DFT results

Q: What does r2SCAN+rVV10 give for a vacuum-separated Hf0.5Zr0.5O2 (101) slab containing 6 cation planes and constructed from the tetragonal structure (space group P42/nmc) (indexed on a 3.6 × 3.6 × 5.2 Å cell, Hf and Zr in alternate planes, bare, doped with 2 N for O and 1 O vacancy per 45 Å² cell, dopants in the middle layers) (remark: not checked against measurements; the doped film is only metastable)?
A: The min. N–N pair distance is 3.41 Å and the mean change in the vectors of bonds distant from the dopant sites is 0.09 Å.